crystal  space group  case  theory  ε<sub>∞</sub> (scissor-corrected to the HSE06 gap)  ε<sub>static</sub> (E<sub>g</sub> widened to the HSE06 value)
Cu2MgSiTe3S  Cm  carriers: electrons  PBEsol, with the gap widened to HSE06's  8.0  10.1